Simulation summary

We ran DFT-HSE06 on NbZrTa2Si2 (Fmm2, #42) (on the lattice of HfZrTa2Si2) and found that its theoretical band gap E_g is 0.00 eV.
When CaY2O4 (Fd-3m, #227) is calculated with DFT-HSE06, the theoretical band gap E_g is 5.81 eV.